{"compound": "atomic H on CH2CHCH2-precovered Ir(111) (1.9 CH2CHCH2/nm²)", "system": "1.03 nm² cell", "method": "rev-vdW-DF2", "remark": "this method missed its lab check on clean surfaces", "formation energy referenced to gas-phase H2 [eV]": -0.44, "ΔΔE_ads vs. clean surface (positive = weaker binding) [eV]": 0.06}
{"compound": "Al2O3 (amorphous)", "system": "reaction Al-O + HF → Al-F + H-O of one molecule with one Al-O bond, at one 1.68 Å bond picked for a low product, with the attacked Al bonded to 4 O, and the leaving O to 2 Al at an angle of 125° to the bond", "method": "PBE0-D3(BJ) on r2SCAN+rVV10 geometries", "remark": "a learned potential made the glass", "calculated band gap Eg at Γ of the pristine host (no molecule present) [eV]": 6.23}
{"compound": "AlHF2 adsorbed on the Mo (110) facet", "method": "rev-vdW-DF2", "remark": "this method missed its lab check; a bond is so stretched that an adsorbate may be little more than its pieces", "E_ads (negative if bound) [eV]": -2.43, "E_form (ref. Al(s), HF(g), H2(g)) [eV]": -4.64}
{"compound": "Si(CH3)(OC(CH3)(CHC(CH3)(O))) on Ni(111)", "method": "rev-vdW-DF2", "sum of net atomic Bader charges over the adsorbate [e]": -0.14, "change in work function due to adsorption of one adsorbate per 0.85 nm² [eV]": -1.06, "largest harmonic frequency of the adsorbed species [cm^-1]": 3049}
{"compound": "subsurface C_i in Pd(100)", "system": "1.6 C atoms/nm², most stable site up to 2.15 Å deep", "method": "BEEF-vdW on rescaled rev-vdW-DF2 geometries", "remark": "the same calculation in rev-vdW-DF2 missed its lab check on pure metals", "E_abs (C reference: CH4(g) − 2 H2(g), exothermic if < 0) [eV]": 1.45, "ΔE relative to on-surface C [eV]": 0.34}
{"compound": "amorphous In-Ga-Zn-O (In:Ga:Zn = 3:2:1)", "system": "O atom (bonded to 3 In and 1 Ga; 3.35 Å from the defect) at interstitial H (charge -1; as a hydroxyl; nearest metals Zn at 2.5 Å, Ga at 2.5 Å, In at 2.7 Å, In at 2.8 Å and Ga at 3.0 Å)", "method": "LAK on r2SCAN geometries", "remark": "such values missed their lab check; a learned potential made the glass; metals trap two of the electrons, and in HSE06 such forms are almost never as stable as charge +1", "¹⁷O NMR quadrupolar coupling parameter C_Q [MHz]": -1.69}
{"compound": "CHCO(ads) → CHC(ads) + O(ads) on the Rh(111) surface", "method": "rev-vdW-DF2", "remark": "this method missed its lab check", "forward barrier Ea,fwd, referenced to the adsorbed reactant [eV]": 1.83}
{"compound": "3C-CSi", "space_group": "F-43m", "system": "Zn on the Si site, neutral, 2 unpaired electrons, 1e20 defects/cm³", "method": "PBEsol (partly with r2SCAN force constants) + T-matrix and Boltzmann transport", "remark": "the same calculation in r2SCAN missed its lab check; leaves out scattering by the defect's spin or reorientation; may not be converged in the phonon mesh; rough, as its spin state depends on the k-points", "phononic thermal conductivity kph at 200 K [W/(m·K)]": 250, "phononic thermal conductivity kph at 400 K [W/(m·K)]": 142, "phononic thermal conductivity kph at 600 K [W/(m·K)]": 103}
{"compound": "amorphous oxide of In and Ga in the atomic ratio 3:1", "system": "18 Ga atoms, defect-free, quenched sample 2", "method": "HSE06 on r2SCAN geometries", "remark": "such values missed their lab check; a learned potential made the glass", "absolute gallium-71 quadrupolar coupling C_Q averaged over all gallium atoms [MHz]": 16.0, "average magnitude of C_Q(⁷¹Ga) for the 12 Ga atoms bonded to 4 O [MHz]": 17.0, "average magnitude of C_Q(⁷¹Ga) for the 6 Ga atoms bonded to 5 O [MHz]": 14.0}
{"compound": "zinc-blende AsIn", "system": "Bi on the In site", "method": "r2SCAN+rVV10 with HSE06 band edges", "remark": "a charge may not be stable; a lower state may be missing; a further charge may be stable; this method missed its lab check", "max. stable charge state q [e]": 2}
{"compound": "clean (111) facet of Cu", "system": "reaction RuO4 → RuO3* + O* at a full inhibitor layer of butanoic acid (bound by nPrCOOH → C4H7O2* + ½ H2; 6.1 per nm²), less one molecule per cell,, 1.48 nm² cell", "method": "optB88-vdW//r2SCAN+rVV10", "remark": "not checked against measurements; the inhibitors move aside, over an unknown barrier", "ΔEr for forming the adsorbed products from the non-interacting reactants [eV]": -1.86}
{"compound": "NH2/NH3-terminated GaN(0001) (3:1, one ligand on every top Ga) after NH2-to-F exchange at 8.6 sites/nm²", "system": "reaction NH2(surface) + HF(g) → F(surface) + NH3(g), 1.05 nm² cell", "method": "HSE06//r2SCAN+rVV10", "remark": "not checked against measurements; the polar slab has an unscreened field", "mean energy change of the reaction on going from zero to this coverage [eV]": -0.90, "mean reaction energy between 5.7 nm⁻² and this coverage [eV]": -0.55}
{"compound": "reaction Ru(EtCp)(dmpd)* → Ru(CH3C(CH)CHC(CH2)CH3)(EtCp)* + H* on Ru(0001)", "system": "dmpd: 2,4-dimethylpentadienyl", "method": "RPBE//rev-vdW-DF2", "transition-state energy relative to the gas-phase reactant [eV]": 1.69}
{"compound": "bare Co(0001)", "system": "ordered monolayer of the amine C18H39N (R-NH2 → RNH2*, R = octadecyl), 5.44 molecules per nm², 2 per cell", "method": "BEEF-vdW on rev-vdW-DF2 geometries", "remark": "not checked against measurements; uncertain by about 0.2 μB", "adsorbate-induced shift in the spin moment of the FM slab [μB per molecule]": -0.2}
{"compound": "B3 AlSb", "system": "P on the Al site, neutral", "method": "r²SCAN", "off-centre shift of phosphorus relative to the lattice site [Å]": 0.00}
{"compound": "low-density amorphous InGaZnO4 (5.53 g/cm³)", "system": "O atom (bonded to 2 In and 2 Zn; 3.42 Å from the defect) at interstitial H (charge -1; as a hydroxyl; nearest metals Zn at 2.4 Å, Ga at 2.5 Å, In at 2.5 Å, In at 2.8 Å and Ga at 3.2 Å)", "method": "r²SCAN", "remark": "such values missed their lab check; a learned potential made the glass; metals trap two of the electrons, and in HSE06 such forms are almost never as stable as charge +1; includes a lasting rearrangement of the glass; the sign means little, as η is near 1", "¹⁷O NMR quadrupolar coupling parameter C_Q [MHz]": -2.94, "EFG asymmetry parameter η": 0.96}